HSE06 predicts that KSi2BS6 (space group C2) has a computed least direct gap of 2.97 eV.

r2SCAN+U predicts that FeTiO3 (space group C2/c) has a computed least direct gap of 1.96 eV.

Measurements on TiO2 (anatase, I41/amd) find a smallest direct gap of 3.5 eV. Measurements on TiO2 (rutile, P42/mnm) find a density of 4.24 g/cm³ (specific gravity of mineral). r2SCANh gives TiO<sub>2</sub> (titania) (space group C2/m) a computed least direct gap of 4.51 eV, a density of 3.25 g/cm³ and an energy above competing phases of 42 meV/atom.

r²SCAN gives kyawthuite (bismuth antimonate) a computed least direct gap of 3.41 eV.

HSE06 gives NbMoO<sub>5</sub>Br (space group Cm) a computed least direct gap of 2.81 eV.

HSE06 predicts that CaI₆MgRb₂ (space group Fm-3m) has a computed least direct gap of 3.72 eV.

HSE06 predicts that ordered Cs<sub>0.75</sub>Rb<sub>0.25</sub>Pb (space group Cc) has a computed least direct gap of 1.05 eV.

Experiment gives Tl2O3 (avicennite, Ia-3) a band gap of 1.6 eV. HSE06 predicts that Tl<sub>2</sub>O<sub>3</sub> (thallium sesquioxide) (space group P2<sub>1</sub>) has a computed least direct gap of 0.35 eV.